With DFT (PBEsol), we obtain for manganese-doped ZrO2 in the polar Pca2_1 phase, Mn on 3.12% of cation sites with compensating V_O on 1.56% of O sites (stress-free, one quasi-random Zr31MnO63 cell, uniform polarization reversal with oxygen crossing the cation planes, through Pbcm) (remark: the same calculation in r2SCAN+rVV10 missed its lab check; real films switch at far lower fields) an intrinsic coercive field from the path's steepest slope (forward) of 14.2 MV/cm and an intrinsic coercive field from the path's steepest slope (backward) of 14.2 MV/cm. Calculations on t-BaTiO3(001) (space group P4mm) between TiC(001) electrodes in short circuit (17 cation planes thick, ending in TiO2, rock-salt TiC strained to fit the film, abrupt single-domain model) with r2SCAN+rVV10 (remark: the same calculation in HSE06 missed its lab check; the electrode is strained by up to 8.2%; carriers spilled into the film in r2SCAN+rVV10, so barriers and fields reflect a pinned band edge, not the interface) yield an electron barrier (interface that the polarization points away from) of 0.63 eV, an electron barrier (interface that the polarization points toward) of -0.14 eV, a hole barrier (interface that the polarization points away from) of 1.57 eV and a hole barrier (interface that the polarization points toward) of 2.34 eV. With HSE06-D3(BJ)//r2SCAN+rVV10 with a ωB97M-V cluster correction, we obtain for the etch step (*O)2SiF2 + H2O(g) + H2O(g) → (*O)SiF2(OH) + *OH + H2O(g) (H2O breaking the Si-O back bond, with a second H2O as the proton's relay) on SiO2(0001) (α-quartz, 9.7 geminal SiOH/nm²) (1.44 nm² cell) (remark: r2SCAN+rVV10 missed its lab check on barriers) an activation barrier (from the adsorbed state) of 1.54 eV, a transition-state energy (relative to the separated reactants) of 0.38 eV and a reverse barrier (from the adsorbed products) of 0.90 eV. With ωB97M-V//ωB97X-D3(BJ), we obtain for dissociative electron ionisation of isolated Si(GeH3)F3 (products: SiF3, GeH3⁺, 2 e⁻) (remark: not checked against measurements) a thermochemical threshold energy at 0 K of 11.31 eV. Calculations on B_i in monoclinic HfO2 (net spin 0 μB at charge +3 and 1 μB at charge +2, in a metastable form at charge +3) with HSE06 + one-dimensional multiphonon theory (remark: one charge is never the lowest (negative U); from an extrapolated curve; near or past the s-wave limit, so it only shows fast capture; such values missed their lab check badly, and real capture can be far faster) yield a direct multiphonon capture cross-section at 300 K (electron capture at charge +3) of 3.2e-12 cm², a direct multiphonon capture cross-section at 150 K (electron capture at charge +3) of 7.3e-12 cm², a direct multiphonon capture cross-section at 450 K (electron capture at charge +3) of 1.8e-12 cm², a direct multiphonon capture coefficient at 300 K (electron capture at charge +3) of 3e-05 cm³/s and an activation energy of the capture cross-section near 300 K (electron capture at charge +3) of -0.03 eV. Calculations on the reaction cyclo[CCCHCHCH]* → CCHCHCHC* on Ru/Si-terminated CsCl-type RuSi(110) with optB88-vdW//rev-vdW-DF2 (remark: the same calculation in rev-vdW-DF2 missed its lab check) yield an activation barrier from the adsorbed reactant of 0.93 eV. Calculations on the gas-phase reaction SeH(NCO) → SeH + NCO with a collision-limit estimate on PBE0-D3(BJ) (remark: not checked against measurements) yield a log10 of an upper bound on the high-pressure rate constant in s⁻¹ (200 °C) of -10.5, a log10 of an upper bound on the high-pressure rate constant in s⁻¹ (300 °C) of -5.8 and a log10 of an upper bound on the high-pressure rate constant in s⁻¹ (400 °C) of -2.4. With PW6B95-D3(BJ)//ωB97X-D3(BJ), we obtain for the homogeneous gas reaction in which IrF6 and BCl3 swap ligands to yield IrClF5 and BCl2F (remark: not checked against measurements; strong spin-orbit coupling is left out) a reaction enthalpy at 298 K of -101.2 kJ/mol. With hybrid DFT (HSE06), we obtain for an In atom (bonded to 6 O at 2.12 to 2.24 Å; 5.9 Å into the bixbyite In2O3 from the interface) in a stack of amorphous Al2O3 on bixbyite In2O3(001) (remark: one small model of the interface) an intrinsic-atomic-orbital (IAO) charge of In (ground state) of 1.22 e. With a collision-limit estimate on ωB97M-V//PBE0-D3(BJ), we obtain for the gas-phase reaction TaMeCl4 → TaCl4 + Me (remark: not checked against measurements) a log10 of an upper bound on the high-pressure rate constant in s⁻¹ (200 °C) of -6.1, a log10 of an upper bound on the high-pressure rate constant in s⁻¹ (300 °C) of -1.9 and a log10 of an upper bound on the high-pressure rate constant in s⁻¹ (400 °C) of 1.1. Calculations on an O atom (neighbours Ga at 1.80 Å (which has 4 O), Zn at 1.98 Å (4 O), In at 2.06 Å (3 O); 1.76 Å from the defect) at an O vacancy (charge +1; the missing O was bonded to 3 In and 1 Ga; nearest metals Ga at 2.2 Å, In at 2.3 Å, In at 2.4 Å, In at 2.8 Å and In at 3.0 Å) in low-density amorphous structure of InGaZnO4 at 5.53 grams per cubic centimetre with HSE06 on r2SCAN geometries (remark: not checked against measurements; a learned potential made the glass; this form is never the stable one in HSE06) yield an isotropic ¹⁷O hyperfine coupling of -34.4 MHz, a principal ¹⁷O hyperfine value (smallest in size) of -21.7 MHz, a principal ¹⁷O hyperfine value (middle in size) of -22.1 MHz and a principal ¹⁷O hyperfine value (largest in size) of -59.5 MHz. Calculations on an O atom (neighbours Ga at 1.83 Å (which has 4 O), Ga at 1.84 Å (3 O), Zn at 1.95 Å (4 O); 2.42 Å from the defect) at an O vacancy (charge +1; the missing O was bonded to 2 In and 1 Ga; nearest metals Ga at 1.8 Å, In at 2.5 Å, In at 2.5 Å, Zn at 2.9 Å and Ga at 3.0 Å) in amorphous In-Ga-Zn oxide (In:Ga:Zn = 2:3:1) with HSE06 on r2SCAN geometries (remark: a learned potential made the glass; it may ionize in a larger cell; this form is never the stable one in HSE06) yield a net s spin on the atom (in its PAW sphere) of 0.012 electrons and a net p spin on the atom (in its PAW sphere) of 0.043 electrons. Calculations on the reaction 12 Al(CH3)2Cl(g) + ScI3(g) → Al3Sc(s) + 6 Al(CH3)Cl2(g) + 3 AlI(g) + 18 CH3(g) with RPBE//rev-vdW-DF2 (remark: this method missed its lab check, putting depositions too far uphill) yield an electronic reaction energy of 34.74 eV, a reaction free energy with each gas at 1 bar (200 °C) of 24.55 eV, a reaction free energy with each gas at 1 bar (300 °C) of 22.77 eV and a reaction free energy with each gas at 1 bar (400 °C) of 21.01 eV. With scalar-relativistic r2SCAN, we obtain for an isolated pair of neutral C and Ne atoms (lowest electronic state found) a highest occupied orbital energy (0.07 Å apart) of -7.87 eV, a highest occupied orbital energy (0.1 Å apart) of -7.43 eV, a highest occupied orbital energy (0.125 Å apart) of -7.23 eV, a highest occupied orbital energy (0.15 Å apart) of -6.68 eV, a highest occupied orbital energy (0.2 Å apart) of -6.03 eV and a highest occupied orbital energy (0.25 Å apart) of -5.78 eV. With ωB97M-V//ωB97X-D3(BJ), we obtain for the loss of H⁻ from AlH2(AsH3) on gas-phase electron attachment to leave neutral AlH(AsH3) (remark: not checked against measurements) a thermochemical threshold energy at 0 K of 1.39 eV. Calculations on a Cl atom (in AlCl2; bonded to Al) of reacted AlCl3 (split into AlCl2 (on O and Zr) and Cl (on Zr)) on clean m-ZrO2(-111) (coverage 0.75 per nm²) with r2SCAN ΔSCF on r2SCAN+rVV10 geometries (remark: its lab check passed, but had no case like this; other products may be lower) yield a core-level Cl 2p3/2 binding energy (from the vacuum level of the adsorbate-free surface, calibrated to one measured line) of 203.79 eV. With RPBE//rev-vdW-DF2, we obtain for the reaction Cu(dmap)2* + H* → Cu(dmap)* + Hdmap* on Cu(111) (Hdmap: 1-dimethylamino-2-propanol, dmap: 1-dimethylamino-2-propoxide) (remark: this method puts whole depositions too far uphill) a reaction energy (each species adsorbed separately) of -0.28 eV. With rev-vdW-DF2 on r2SCAN+rVV10 geometries, we obtain for the reaction Al-O + HF → Al-F + H-O of one molecule with one Al-O bond in glassy Al2SiO5 (at one 1.72 Å bond picked for a low transition state, with the attacked Al bonded to 4 O, and the leaving O to 1 Si and 1 Al at an angle of 121° to the bond) (remark: barely checked against measurements; a learned potential made the glass; probably about 0.2 eV too low, to judge by coupled cluster on molecules; the search is unsure in glasses with a metal; the attacked bond doesn't fully break) a transition-state energy (relative to the free gas and the empty glass) of -0.42 eV. With r2SCAN+rVV10//rev-vdW-DF2, we obtain for Mo(NH2)I2 adsorbed on the Mo/N-terminated (001) surface of β-Mo2N (remark: the same calculation in rev-vdW-DF2 missed its lab check; the program warned about an electronic state) a formation energy (against Mo(s), HI(g), NH3(g) and H2(g)) of -4.99 eV. Calculations on the aqueous cleavage of the Si-N bond of Si(NH2)3-NH2 (a cluster model of silicon nitride) by water (helped by ethylenediamine) (3 further explicit waters, etchant at 1 mol/L, associative path) with PBE0-D3(BJ)/SMD//B3LYP-D4 (remark: this method missed its lab check) yield a Gibbs energy of the product complex relative to the separated reactants (25 °C) of -36.6 kJ/mol. Calculations on a Zn atom (bonded to 4 O; 3.26 Å from the defect) at an O vacancy (charge 0; the missing O was bonded to 3 In; nearest metals In at 1.7 Å, In at 2.0 Å, In at 2.6 Å, Zn at 3.3 Å and In at 3.6 Å) in amorphous In-Ga-Zn oxide (In:Ga:Zn = 3:1:1) with DFT (r2SCAN) (remark: such values missed their lab check; a learned potential made the glass) yield a quadrupole coupling C_Q of ⁶⁷Zn of 19.9 MHz and a field-gradient asymmetry η of 0.19. Calculations on gaseous WO2Me⁺ (cation of: methyldioxotungsten) with ωB97M-V//ωB97X-D3(BJ) yield a ground-state spin multiplicity of 1. With rev-vdW-DF2//r2SCAN+rVV10, we obtain for the etch step (*Si)(*SiH)2SiCl + H2O(g) → (*Si)(*SiH)SiCl(OH) + *SiH2 (H2O breaking the Si-Si chain bond) on H-terminated Si(110) (one H per surface Si atom) (1.25 nm² cell) (remark: not checked against measurements) an adsorption energy before reaction (negative if bound) of -0.18 eV and a reaction energy (from the separated reactants to the product) of 0.59 eV. With PBE0-D3(BJ)//ωB97X-D3(BJ), we obtain for gaseous GaMe2(nPr) (name: dimethyl(propyl)gallium) (remark: not checked against measurements) an adiabatic ionization energy of 7.89 eV.